Computed values

r2SCAN run on BaNb(BO3)2 [R-3] finished: electrons per atom (filled shells, Ba 5p) = 5.9, band centre from the valence band top (filled shells, Ba 5p) = -14.21 eV, electrons per atom (filled shells, Nb 4d) = 2.8, band centre from the valence band top (filled shells, Nb 4d) = -5.60 eV, electrons per atom (filled shells, B 2p) = 1.0, band centre from the valence band top (filled shells, B 2p) = -7.93 eV
r2SCAN run on Pd7InSb2P2 [I4/mmm] finished: electrons per atom (filled shells, Pd 4d) = 9.2, band centre from the Fermi level (filled shells, Pd 4d) = -3.38 eV, electrons per atom (filled shells, In 5s) = 1.2, band centre from the Fermi level (filled shells, In 5s) = -5.87 eV, electrons per atom (filled shells, In 5p) = 2.0, band centre from the Fermi level (filled shells, In 5p) = -3.70 eV
r²SCAN+rVV10 run on Mg(H2PO4)2·4H2O [P-1] finished: electrons per atom (filled shells, H 1s) = 0.4, band centre from the valence band top (filled shells, H 1s) = -6.44 eV, electrons per atom (filled shells, P 3p) = 1.1, band centre from the valence band top (filled shells, P 3p) = -5.01 eV, electrons per atom (filled shells, O 2p) = 5.1, band centre from the valence band top (filled shells, O 2p) = -2.84 eV
r²SCAN+rVV10 run on Rb3Y3PuS8 [R-3m] finished: electrons per atom (filled shells, Rb 4p) = 6.0, band centre from the valence band top (filled shells, Rb 4p) = -10.33 eV, electrons per atom (filled shells, Y 4d) = 1.7, electrons per atom (filled shells, Pu 6d) = 2.4, electrons per atom (filled shells, Pu 5f) = 5.0, band centre from the valence band top (filled shells, Pu 5f) = -1.17 eV
r2SCAN run on Rh5GaSn2 [Pbam] finished: electrons per atom (filled shells, Rh 4d) = 8.4, band centre from the Fermi level (filled shells, Rh 4d) = -2.53 eV, electrons per atom (filled shells, Ga 4s) = 1.1, band centre from the Fermi level (filled shells, Ga 4s) = -7.31 eV, electrons per atom (filled shells, Ga 4p) = 2.1, band centre from the Fermi level (filled shells, Ga 4p) = -3.82 eV
r²SCAN+rVV10 run on SrGdAuSe3 [Cmcm] finished: electrons per atom (filled shells, Gd 5d) = 1.9, electrons per atom (filled shells, Gd 4f) = 7.1, band centre from the valence band top (filled shells, Gd 4f) = -5.09 eV, electrons per atom (filled shells, Au 5d) = 9.6, band centre from the valence band top (filled shells, Au 5d) = -3.99 eV, electrons per atom (filled shells, Se 4p) = 4.9
r2SCAN run on RbY(SO4)2 [P2/c] finished: electrons per atom (filled shells, Rb 4p) = 6.0, band centre from the valence band top (filled shells, Rb 4p) = -7.76 eV, electrons per atom (filled shells, Y 4d) = 1.1, band centre from the valence band top (filled shells, Y 4d) = -3.82 eV, electrons per atom (filled shells, S 3p) = 1.2, band centre from the valence band top (filled shells, S 3p) = -5.93 eV
r²SCAN+rVV10 run on C14H15BrN2O4 [P2_1] finished: electrons per atom (filled shells, C 2p) = 2.7, band centre from the valence band top (filled shells, C 2p) = -4.90 eV, electrons per atom (filled shells, H 1s) = 0.7, band centre from the valence band top (filled shells, H 1s) = -5.21 eV, electrons per atom (filled shells, O 2p) = 4.5, band centre from the valence band top (filled shells, O 2p) = -4.27 eV
r2SCAN run on Mg8IrCu2 [C2/m] finished: electrons per atom (filled shells, Ir 5d) = 8.8, band centre from the Fermi level (filled shells, Ir 5d) = -2.25 eV, electrons per atom (filled shells, Cu 3d) = 9.9, band centre from the Fermi level (filled shells, Cu 3d) = -3.19 eV
r2SCAN run on Nb3Ag2 [I4/mmm] finished: electrons per atom (filled shells, Nb 4d) = 4.3, band centre from the Fermi level (filled shells, Nb 4d) = -1.88 eV, electrons per atom (filled shells, Ag 4d) = 9.7, band centre from the Fermi level (filled shells, Ag 4d) = -5.23 eV
r²SCAN+rVV10 run on LaSmNBr3 [C2/m] finished: electrons per atom (filled shells, La 5d) = 1.5, band centre from the valence band top (filled shells, La 5d) = -2.28 eV, electrons per atom (filled shells, La 4f) = 0.2, band centre from the valence band top (filled shells, La 4f) = -1.27 eV, electrons per atom (filled shells, Sm 5d) = 1.7, band centre from the valence band top (filled shells, Sm 5d) = -2.27 eV
r2SCAN run on BiHfSbO6 [P-31c] finished: electrons per atom (filled shells, Sb 5s) = 0.7, band centre from the valence band top (filled shells, Sb 5s) = -8.26 eV, electrons per atom (filled shells, Sb 5p) = 1.0, band centre from the valence band top (filled shells, Sb 5p) = -5.16 eV, electrons per atom (filled shells, O 2p) = 5.0, band centre from the valence band top (filled shells, O 2p) = -2.98 eV
r2SCAN run on MgPd4In3 [I4/mmm] finished: electrons per atom (filled shells, Pd 4d) = 9.4, band centre from the Fermi level (filled shells, Pd 4d) = -3.27 eV, electrons per atom (filled shells, In 5s) = 1.1, band centre from the Fermi level (filled shells, In 5s) = -6.64 eV, electrons per atom (filled shells, In 5p) = 2.2, band centre from the Fermi level (filled shells, In 5p) = -3.63 eV
r2SCAN run on Ta4CoGe [P4/mcc] finished: electrons per atom (filled shells, Ta 5d) = 4.0, band centre from the Fermi level (filled shells, Ta 5d) = -2.29 eV, electrons per atom (filled shells, Co 3d) = 7.8, band centre from the Fermi level (filled shells, Co 3d) = -2.37 eV, electrons per atom (filled shells, Ge 4s) = 1.2, band centre from the Fermi level (filled shells, Ge 4s) = -9.88 eV
r2SCAN run on Cu12GaGe3 [P4/mmm] finished: electrons per atom (filled shells, Ge 4s) = 1.6, band centre from the Fermi level (filled shells, Ge 4s) = -9.11 eV, electrons per atom (filled shells, Ge 4p) = 3.4, band centre from the Fermi level (filled shells, Ge 4p) = -4.29 eV
r2SCAN run on CaZn(AsO4)F [C2/c] finished: electrons per atom (filled shells, O 2p) = 5.1, band centre from the valence band top (filled shells, O 2p) = -2.31 eV, electrons per atom (filled shells, F 2p) = 5.8, band centre from the valence band top (filled shells, F 2p) = -3.67 eV